Computed values

Q: What does r2SCAN give for ordered Mg0.5Hg0.5I [P6_3/mmc]?
A: The a is 4.145 Å, the cell parameter along the c axis is 23.04 Å, the mass density is 4.636 g cm⁻³ and the average distance from each atom to its closest neighbor is 3.213 Å.

Task: estimate the PET-OMat-S (machine-learned potential) result for ZnBe4Se5 [R3m].
Answer: bulk modulus K 68 GPa

Task: estimate the r2SCAN+D3(BJ) result for GaAuSiSe4 [I-4].
Answer: directionally averaged hole effective mass (harmonic mean) 1.316 m_e

Task: estimate the PET-OMat-S+D3(BJ) (machine-learned potential) result for ordered InP0.25As0.25Sb0.5 [R3m].
Answer: volume 31.0 Å^3/atom

Q: What does r2SCAN give for YInCO [R-3m]?
A: The volume is 15.7 Å^3/atom.

Task: estimate the r2SCAN result for ordered Ga1.5Al0.5NAs [Cmm2].
Answer: formation energy -0.34 eV/atom

Q: What does LDA give for ordered Ba0.5Ca0.5As [P-6m2]?
A: The volume is 29.4 Å^3/atom.

When unstrained ZnTe (sphalerite, F-43m) is measured, the band gap is 2.2 eV.
Q: What does MS2 give for ZnTe ((111) in-plane biaxial strain of +2.25%, no out-of-plane cell relaxation)?
A: The calculated energy band gap is 1.33 eV.